compound, system, theory, remark, Marcus barrier height for electron trapping at the defect with charge +1 [eV]
Si-I, "N on a lattice site, net magnetization 0 μB (q = +1), 1 μB (q = 0)", HISS, "other motions may carry the capture; the carrier changes its orbital on the way; one vibration describes it poorly; such barriers missed their lab check, and real ones can be far lower", 0.08